Computed values

Task: estimate the rev-vdW-DF2 result for Hf(N(CH3)2)2(NH2) adsorbed on Hf/N-terminated HfN(100) (remark: the program warned about an electronic state).
Answer: d_min(Hf–N), adsorbate Hf to surface N 2.07 Å, shortest adsorbate-surface Hf-Hf bond length 3.11 Å, d_min(N–Hf), adsorbate N to surface Hf 2.31 Å, longest Hf–N bond in the adsorbed species 2.25 Å and internal C-N bond length of the adsorbate 1.47 Å

Q: What does HSE06 give for wurtzite Al0.67Sc0.33N in which Mg replaces 8.33% of the cations and O replaces 8.33% of the anions (σ = 0, single SQS configuration, Al28Sc16Mg4N44O4) (remark: the same calculation in r2SCAN+rVV10 missed its lab check)?
A: The ε_∞,⊥ is 4.62 and the high-frequency relative permittivity ε_∞ along c is 4.82.

Task: estimate the RPBE on r2SCAN geometries result for the recoil ejection of SiF from the surface of initially bare Si(100), with buckled dimers (p(2×2)), then modified (added HF: 0.8 per nm²) (kick along the outward normal to the group SiF as a whole, which has 3 Si-Si bonds to the surface and whose Si lies 1.49 Å below the highest atom, 1.18 nm² cell at 0 K) (remark: the same calculation in r2SCAN missed its lab check on differences between elements' cohesive energies).
Answer: energy required to fully detach neutral SiF without re-optimisation of either fragment 5.41 eV

Task: estimate the scalar-relativistic r2SCAN result for a free pair of neutral scandium and strontium atoms (lowest-energy spin-unrestricted solution found).
Answer: S² expectation value at an internuclear distance of 0.25 Å 3.77, S² expectation value at an internuclear distance of 0.3 Å 3.77, S² expectation value at an internuclear distance of 0.35 Å 1.08, S² expectation value at an internuclear distance of 0.4 Å 0.78, S² expectation value at an internuclear distance of 0.45 Å 0.78 and S² expectation value at an internuclear distance of 0.5 Å 0.77

Q: What does rev-vdW-DF2 give for the band of the antisymmetric C-H stretch of CH2 bonded to two C (mixed with the antisymmetric C-H stretch of CH3 bonded to C; one mode per cell) at the reacting site after the step O-H* + Si(nPr)(OMe)3 → O-Si(nPr)(OMe)2* + MeOH on OH-terminated α-cristobalite SiO2(101) with 4.9 single Si-OH groups per nm² (1.6 nm² supercell) (remark: the product may have lower forms)?
A: The average interatomic distance in the bonds that stretch is 1.104 Å.

Task: estimate the r2SCAN+rVV10//rev-vdW-DF2 result for the formation of MoO(NH2)Cl3* and Cl* from MoO(NH2)Cl4* on the Mo/N-terminated β-Mo2N(001) slab (remark: the same calculation in rev-vdW-DF2 missed its lab check; may include the slab's own magnetism).
Answer: transition-state energy relative to the adsorbed reactant 0.25 eV

Q: What does DD-r2SCAN give for Sb_Al in sapphire (Al2O3) (M_tot = 1 μ_B at q = +1, M_tot = 0 μ_B at q = 0) (remark: one charge is never the lowest (negative U); such values missed their lab check)?
A: The PL band width W(0 K) for electron capture by the +1 state is 0.80 eV and the emission FWHM at 0 K for hole capture in charge state 0 is 0.72 eV.

Task: estimate the optB88-vdW//PBE0-D3(BJ) result for the gas-phase reaction Al(EtCp)Cl2 → Al(EtCp)Cl + Cl (remark: not checked against measurements).
Answer: 298 K enthalpy of reaction 451.0 kJ/mol

Q: What does LAK on r2SCAN geometries give for a Ga atom (bonded to 5 O; 3.30 Å from the defect) at interstitial H (charge +1; as a hydroxyl; nearest metals In at 2.4 Å, In at 2.6 Å, Ga at 2.6 Å, Ga at 2.6 Å and Zn at 2.7 Å) in amorphous InGaZnO_x (In/Ga/Zn molar ratio 3/2/1) (remark: such values missed their lab check; a learned potential made the glass)?
A: The ⁷¹Ga C_Q is -13.4 MHz.

Task: estimate the rev-vdW-DF2 result for BH3 adsorbed on the Rh(111) surface precovered with 7.0 × 10^14 Cl atoms/cm² (1.01 nm² surface supercell).
Answer: d_min(B–Rh), adsorbate B to surface Rh 2.15 Å, d_min(H–Rh), adsorbate H to surface Rh 1.65 Å and longest B–H bond in the adsorbed species 1.43 Å

Task: estimate the r2SCAN result for an O atom (bonded to 1 In and 2 Ga; 2.76 Å from the defect) at an O vacancy holding one H (charge -1; as H on metal; the missing O was bonded to 1 Ga and 3 Zn; nearest metals Ga at 1.7 Å, Zn at 1.8 Å, Zn at 2.1 Å, Ga at 3.7 Å and In at 3.7 Å) in low-density a-InGaZnO4 model with ρ = 4.75 g·cm⁻³ (remark: not checked against measurements; a learned potential made the glass; it may ionize in a larger cell; metals trap two of the electrons, and in HSE06 such forms are almost never as stable as charge +1; without the cell's charged background, about 0.2 eV higher per unit of positive charge; with the core hole its sign may differ).
Answer: initial-state contribution to the O 1s binding energy shift from the average over O atoms in the defect-free film 0.29 eV and initial-state O 1s core-level binding energy shift relative to the same atom in the defect-free structure -0.03 eV

Q: What does r2SCAN give for Cl at the Cu(111)/C-terminated 3C-SiC(-1-1-1) coincidence interface (solute at the most open of the Cu sites, 0.72 nm² of interface per solute, matching 13:9 surface unit cells, rotated 13.9°, SiC at -1.4% and -1.4% strain) (remark: not checked against measurements; an idealized interface, with no sites tried inside the SiC)?
A: The energy of the segregated solute minus that of the solute on a substitutional site in bulk Cu is -0.03 eV.